{"formula": "SbO2F", "sg": "#9", "xc": "r2SCAN+D4", "mean atomic volume [Å³/atom]": 12.4}
{"formula": "MgRhSb", "sg": "F-43m", "xc": "DFT-LDA", "D_calc [g cm⁻³]": 7.20, "total DOS at the Fermi energy [per eV per atom]": 0.56}
{"formula": "BeW2O7", "sg": "#34", "xc": "DFT (PBE)", "ΔEf [eV atom⁻¹]": -2.20}
{"formula": "KBaVO4", "sg": "#62", "xc": "r2SCAN meta-GGA", "D_calc [g cm⁻³]": 4.07, "formation energy with respect to competing phases [meV atom⁻¹]": -27, "cohesive energy [eV atom⁻¹]": 5.58}